Crystal & Space group & Theory & Remark & Result \\
\hline
AuIr$_{2}$La$_{2}$ & #71 & DFT (r2SCAN) & elastically unstable & second-order elastic constant C$_{11}$ 164 GPa; second-order elastic constant C$_{12}$ 99.0 GPa; second-order elastic constant C$_{13}$ 75.5 GPa; second-order elastic constant C$_{22}$ 147 GPa; second-order elastic constant C$_{23}$ 63.2 GPa; second-order elastic constant C$_{33}$ 172 GPa \\
NaO$_{7}$Rb$_{3}$V$_{2}$ & #12 & DFT (r2SCAN) & - & second-order elastic constant C$_{46}$ 1.7 GPa \\
C9H10N3O9Sm & P-1 & r2SCAN+rVV10 & - & second-order elastic constant C$_{44}$ 12.1 GPa; second-order elastic constant C$_{55}$ 13.3 GPa; second-order elastic constant C$_{66}$ 16.7 GPa; second-order elastic constant C$_{14}$ 4.5 GPa; second-order elastic constant C$_{15}$ -5.6 GPa; second-order elastic constant C$_{16}$ 12.6 GPa \\
Co2NbGa & Fm-3m & DFT (r2SCAN) & - & second-order elastic constant C$_{11}$ 293 GPa; second-order elastic constant C$_{12}$ 163 GPa; second-order elastic constant C$_{44}$ 132 GPa \\
Cl$_{6}$InPbRb & #163 & r2SCAN+rVV10 & - & second-order elastic constant C$_{11}$ 32.6 GPa; second-order elastic constant C$_{12}$ 25.2 GPa; second-order elastic constant C$_{13}$ 12.5 GPa; second-order elastic constant C$_{33}$ 12.1 GPa; second-order elastic constant C$_{44}$ 8.4 GPa; second-order elastic constant C$_{15}$ 3.6 GPa \\
CaLa2RhO6 & P21/c & DFT (r2SCAN) & - & second-order elastic constant C$_{46}$ 7.3 GPa \\
Ca$_{13}$Pd$_{2}$ & #2 & DFT (r2SCAN) & - & second-order elastic constant C$_{24}$ -0.8 GPa; second-order elastic constant C$_{25}$ -1.1 GPa; second-order elastic constant C$_{26}$ -2.2 GPa; second-order elastic constant C$_{34}$ -0.1 GPa; second-order elastic constant C$_{35}$ 1.8 GPa; second-order elastic constant C$_{36}$ 1.0 GPa \\
C20H20Cl2MnN4O2 & P-1 & r2SCAN+rVV10 & - & second-order elastic constant C$_{45}$ 0.7 GPa; second-order elastic constant C$_{46}$ 3.5 GPa; second-order elastic constant C$_{56}$ 1.1 GPa \\
CaIrO$_{6}$Rh & #163 & DFT (r2SCAN) & - & second-order elastic constant C$_{11}$ 231 GPa; second-order elastic constant C$_{12}$ 123 GPa; second-order elastic constant C$_{13}$ 73.6 GPa; second-order elastic constant C$_{33}$ 104 GPa; second-order elastic constant C$_{44}$ 48.0 GPa; second-order elastic constant C$_{15}$ 9.0 GPa \\
CrGaV$_{2}$ & #40 & DFT (r2SCAN) & - & second-order elastic constant C$_{44}$ 96.8 GPa; second-order elastic constant C$_{55}$ 69.2 GPa; second-order elastic constant C$_{66}$ 91.1 GPa \\
BaZn2Sn2O7 & I4/mmm & DFT (r2SCAN) & - & second-order elastic constant C$_{11}$ 256 GPa; second-order elastic constant C$_{12}$ 140 GPa; second-order elastic constant C$_{13}$ 111 GPa; second-order elastic constant C$_{33}$ 236 GPa; second-order elastic constant C$_{44}$ 85.0 GPa; second-order elastic constant C$_{66}$ 91.0 GPa \\
CdO$_{4}$U & #65 & DFT (r2SCAN) & - & second-order elastic constant C$_{11}$ 233 GPa; second-order elastic constant C$_{12}$ 46.5 GPa; second-order elastic constant C$_{13}$ 94.9 GPa; second-order elastic constant C$_{22}$ 181 GPa; second-order elastic constant C$_{23}$ 118 GPa; second-order elastic constant C$_{33}$ 356 GPa \\
C$_{26}$H$_{24}$Cd$_{2}$N$_{6}$O$_{14}$ & #2 & r2SCAN+rVV10 & - & second-order elastic constant C$_{44}$ 7.3 GPa; second-order elastic constant C$_{55}$ 6.0 GPa; second-order elastic constant C$_{66}$ 11.1 GPa; second-order elastic constant C$_{14}$ 2.7 GPa; second-order elastic constant C$_{15}$ 5.9 GPa; second-order elastic constant C$_{16}$ 5.6 GPa \\
GeIr$_{2}$Mg$_{4}$Sn & #187 & DFT (r2SCAN) & - & second-order elastic constant C$_{11}$ 220 GPa; second-order elastic constant C$_{12}$ 118 GPa; second-order elastic constant C$_{13}$ 46.8 GPa; second-order elastic constant C$_{33}$ 147 GPa; second-order elastic constant C$_{44}$ 51.8 GPa \\
CaLa$_{2}$O$_{6}$Sn & #148 & DFT (r2SCAN) & - & second-order elastic constant C$_{11}$ 223 GPa; second-order elastic constant C$_{12}$ 97.9 GPa; second-order elastic constant C$_{13}$ 51.4 GPa; second-order elastic constant C$_{33}$ 173 GPa; second-order elastic constant C$_{44}$ 47.7 GPa; second-order elastic constant C$_{14}$ -4.3 GPa \\
Eu$_{2}$H$_{10}$Mg$_{3}$ & #12 & DFT (r2SCAN) & - & second-order elastic constant C$_{44}$ 29.6 GPa; second-order elastic constant C$_{55}$ 30.9 GPa; second-order elastic constant C$_{66}$ 21.5 GPa; second-order elastic constant C$_{15}$ -6.1 GPa; second-order elastic constant C$_{25}$ 2.8 GPa; second-order elastic constant C$_{35}$ 3.6 GPa \\